DFT results

RPBE on rescaled r2SCAN geometries gives decohesion at a (111) layer of silicon atoms substituting for copper in Cu in Fm-3m (1 Si per 4 primitive in-plane unit cells (planar density 4.52 × 10¹⁴ cm⁻²), electrically neutral cell, fracture plane between layers initially 2.06 Å apart) (remark: not checked against measurements) an ideal work of separation to form two relaxed surfaces of 2.01 J m⁻².